Crystal  Symmetry  Method  Formation energy [eV per atom]
Ga4Co3  Cmmm, orthorhombic  r²SCAN  -0.15
CsTi3O5  Cmcm  r²SCAN  -2.86
Co2HfGe  P63/mmc  r²SCAN  -0.39
NbTi2B4  Imm2, orthorhombic  r²SCAN  -0.98
Ca3Al2Ge3O12  Ia-3d  GGA-PBEsol  -2.62
TaAl2Ga6NaN10  R3m, rhombohedral  r²SCAN  -0.91
niobium(III) oxide  C2/c, monoclinic  r²SCAN  -2.55
Ru3Zr4Si  Im-3m, cubic  r²SCAN  -0.57
Al7ScO12  Pc, monoclinic  r²SCAN  -3.34
BiNaSe2  C2/c, monoclinic  r2SCAN+rVV10  -0.83
AlGa2N3  Imm2, orthorhombic  r²SCAN  -0.97
AuPt2Se6  C2/m, monoclinic  r²SCAN  -0.26
Mo3P4  P63/mmc, hexagonal  r²SCAN  -0.52
Mg2CdZn2S5  C2  r²SCAN  -1.20
Ni6Al2C  Fm-3m  r²SCAN  -0.36
Pr2LiBN2Te2  C2, monoclinic  r2SCAN+rVV10  -1.33